Within r2SCAN+rVV10, one lead atom on free-standing monolayer 1H-MoS$_2$ with oxygen in place of one sulfur of the upper face (at the top of the penetration barrier) is found to have a nearest-neighbor Pb–Mo distance of 2.46 Å and a sheet distortion energy (E$_{dist}$) of 8.19 eV.